Calculated properties

Calculations on I migration by the interstitial mechanism in Cu (Fm-3m) (at rest I takes a site of Cu and pushes that atom out, at the highest saddle for diffusion in three dimensions, I next to 8 Cu, host Cu displaced off the lattice sites) with r2SCAN meta-GGA yield a vibrational energy ħω of I in the fixed host (lower of two modes across the path) of 21 meV and a vibrational energy ħω of I in the fixed host (higher of two modes across the path) of 21 meV.